First-principles data

PBE0-D3(BJ) gives gaseous Ni(PMe3)4 a Ni-P distance (centre to ligand) of 2.122 Å, an intrinsic atomic orbital charge on the central Ni of 0.15 e and a Bader charge on the central Ni of -0.15 e.